Simulation summary

Q: What does a mean-field microkinetic model on r2SCAN+rVV10//rev-vdW-DF2 (worse than guessing on published processes) give for IrAl growth by thermal ALD (Ir(CH<sub>2</sub>CHCH<sub>2</sub>)(CO)<sub>3</sub> → Al(CH<sub>3</sub>CH(CH<sub>2</sub>)CH<sub>3</sub>)3) on IrAl(110) with Al/Ir termination (doses: 10 Pa for 2 s then 100 Pa for 10 s, with 5 s purges) (remark: this model missed its lab check; growth from the precursor alone may be false; the model has no sink for the precursor's carbon, so any that stays limits growth; no growth of IrAl; that may be false, as this functional puts deposition too far uphill)?
A: The net areal density of Al atoms added per cycle at 100 °C is 0.00 atoms/nm² and the net areal density of Ir atoms added per cycle at 100 °C is 0.00 atoms/nm².

Q: What does a mean-field microkinetic model on optB88-vdW//rev-vdW-DF2 (worse than guessing on published processes) give for thermal ALD of CuAl2 on Al/Cu-terminated θ-CuAl2(101) from Cu(P(CH3)3)Cp, then Al(N(CH3)2)3, then H2 (doses: 10 Pa for 2 s then 100 Pa for 10 s then 100 Pa for 10 s, with 5 s purges) (remark: this model missed its lab check; the precursor already loosens a ligand as it lands; the model has no sink for the precursor's carbon, so any that stays limits growth; saturation is unsure, as dense layers rebuild the surface; no growth of CuAl2, with solid C favoured; that may be false, as this functional puts deposition too far uphill)?
A: The net areal density of Al atoms added per cycle at 100 °C is 0.00 atoms/nm² and the net areal density of Cu atoms added per cycle at 100 °C is 0.00 atoms/nm².